Calculated properties

Within DFT (r2SCAN), ordered Ge<sub>1.75</sub>Si<sub>0.25</sub>C in P3m1, #156 is found to have a density of states within about 0.4 eV of the Fermi level of 0.166 states/eV per atom.
A neutral Mg vacancy (next to 2 La, 8 Mg and 2 Zn) in Mg4LaZn in Pmma (24-atom cell, from the pure elements) was studied in DFT (r2SCAN), where its formation energy equals 1.3 eV.